Computed values

crystal  symmetry  system  functional  E_surf [J/m²]
Hf4OS  P6_3/mmc, no. 194  (0001) facet, another cut  r2SCAN  1.39